DFT results

DFT-LDA run on TaWCN (space group Pmm2) finished: electronic density of states near the Fermi level (within about 0.2 eV) = 0.097 states/eV per atom